First-principles data

DFT (r2SCAN) gives Mn at the Σ7 (321)[-111] symmetric tilt grain boundary in fcc Rh (substituting for Rh 3.4 Å from the boundary plane, one solute atom per 0.81 nm²) (remark: this method missed its lab check) an impurity segregation energy with respect to the substitutional position in bulk Rh (negative = attractive) of -0.07 eV.